- gas-phase dissociation GeMe3(Me-amd) → GeMe2(Me-amd) + CH3, Me-amd: N,N'-dimethylacetamidinato: B2GP-PLYP-D3(BJ)//ωB97X-D3(BJ) (remark: not checked against measurements) BDE(0 K) 3.36 eV
- cation-codoped polar orthorhombic Hf0.5Zr0.5O2 containing Gd (3.12% of cation sites) and Ta (3.12% of cation sites), zero external stress, one Hf15Zr15GdTaO64 SQS supercell, one domain, index 1 for the long axis and 3 for the polar axis, pointing along P relative to fluorite: HSE06 hybrid DFT (remark: not checked against measurements) stiffness coefficient C44 93 GPa, stiffness coefficient C55 84 GPa, stiffness coefficient C66 126 GPa
- beta-Ga2O3, Cu at the Ga position (Cu_Ga), Ga site with 6 O ligands, mean bond length 2.00 Å, net spin moment 3 μB when the charge is +1 and 2 μB when it is 0: HISS (remark: such values missed their lab check) 0 K emission peak width (FWHM) for capture of a CBM electron by the +1 charge state 0.58 eV
- am-InGaZnO4, O atom (bonded to 2 In, 1 Ga and 1 Zn; 2.83 Å from the defect) at interstitial H (charge -1; as H on metal; nearest metals Zn at 1.7 Å, Zn at 1.7 Å, In at 2.6 Å, Ga at 3.3 Å and Zn at 3.3 Å): r2SCAN meta-GGA (remark: such values missed their lab check; a learned potential made the glass; usually not the lowest form at this charge) ¹⁷O NMR quadrupolar coupling parameter C_Q -2.42 MHz, quadrupolar asymmetry parameter η_Q 0.09
- polar dissociation of an isolated TaOF molecule to TaO⁺ and F⁻ by electron impact: B2GP-PLYP-D3(BJ)//ωB97X-D3(BJ) (remark: not checked against measurements) thermochemical threshold E_th(0 K) 10.37 eV
- cubic W (Im-3m, #229), N at an interstitial site (N_i), most favorable site, N 6-fold coordinated to W, μ_N referenced to NH3 consumed and H2 formed: r2SCAN meta-GGA (remark: this method missed its lab check on heats of solution) solution energy without ZPE correction 2.49 eV, solution energy E_sol including zero-point energy 2.08 eV
- amorphous indium gallium zinc oxide with an atomic ratio of In:Ga:Zn = 1:3:2, Zn atom (bonded to 4 O; 2.82 Å from the defect) at interstitial H (charge -1; as H on metal; nearest metals In at 1.8 Å, Ga at 2.7 Å, Ga at 2.7 Å, Zn at 2.8 Å and Zn at 2.9 Å): r2SCAN meta-GGA (remark: such values missed their lab check; a learned potential made the glass; usually not the lowest form at this charge) ⁶⁷Zn quadrupole coupling constant (C_Q) 21.2 MHz, quadrupolar asymmetry parameter η_Q 0.78
- HfO2 in the tetragonal P42/nmc structure with Al replacing 12.5% of the cations, charge-balanced by vacancies on 3.12% of the O sites, in-plane lattice fixed to the polar phase's (001) plane at +2% biaxial strain, most stable orientation of this phase, one Hf28Al4O62 special quasirandom structure: r²SCAN+rVV10 (remark: not checked against measurements; the tetragonal cell is distorted, and is tetragonal only on average) shortest lattice parameter of the pseudocubic cell 4.962 Å, middle pseudocubic lattice parameter 5.073 Å, longest pseudocubic lattice parameter 5.353 Å
- pristine (-111) facet of m-HfO2, Si atom (in F3Si; bonded to 3 F, and to O of the surface) of reacted SiF4 (split into F3Si (on Hf and O) and F (on Hf)), surface coverage 0.76 nm⁻²: r²SCAN ΔSCF on r²SCAN+rVV10 geometries (remark: not checked against measurements; other products may be lower) XPS chemical shift of Si 2p3/2 vs. Si bonded to 4 F in SiF4(g) -2.17 eV, Si 2p3/2 initial-state shift vs. Si bound to 4 F in SiF4(g) -0.37 eV, core-hole screening part of the Si 2p3/2 CLS relative to Si coordinated to 4 F in an isolated SiF4 molecule -1.80 eV
- gaseous TiF3Cl, name: chlorotrifluorotitanium: ωB97M-V//ωB97X-D3(BJ) vertical IP 12.71 eV
- c-Si, Ge–vacancy pair (Ge_Si–V_Si), charge -1, spin 3/2, about C3v symmetry, nucleus: Si with 4 Si at 2.36 to 2.37 Å, 2.37 Å from the atom with the most spin, mean of 3 alike: HSE06 hybrid DFT (remark: the ground state is unsure; rough, as it's sensitive to the k-mesh; the isotropic part lacks core polarization) A_iso(²⁹Si) -5.07 MHz, b(²⁹Si) (A∥ = a + 2b) -1.43 MHz
- amorphous Si3N4 film surface with NH2 and NH site densities of 4.3 and 4.3 nm⁻², respectively, dichlorobis(cyclopentadienyl)hafnium adsorbed on a full inhibitor layer of acetylacetone (enol) (bound by Hacac + NH2* → C5H7O2* + NH3; 3.4 per nm²), lateral cell area: 1.16 nm²: r²SCAN+rVV10 (remark: not checked against measurements; one patch of a glass that a learned potential made; the slab has a lower form) adsorption energy for molecular (undissociated) adsorption, negative if favourable -0.73 eV